Calculated properties

MgP4 in P21/c, at 600 K | r²SCAN | wavenumber below which modes carry 50% of the heat in a polycrystal with 100 nm grains 87 cm⁻¹ | wavenumber below which modes carry 90% of the heat in a polycrystal with 100 nm grains 235 cm⁻¹
B6InMnO18Sr6 in No. 2, T/K = 300 | r²SCAN+U | wavenumber below which modes carry 50% of the heat in a polycrystal with 100 nm grains 60 cm⁻¹ | wavenumber below which modes carry 90% of the heat in a polycrystal with 100 nm grains 157 cm⁻¹